{"compound": "Cu2AlInW4O16", "space_group": "C2", "method": "PBE+U", "remark": "doubtful: it includes the strain energy of another functional's geometry", "CuInW2O8–CuAlW2O8 mixing energy (C2/c endmembers as reference) [meV/atom]": 11.64}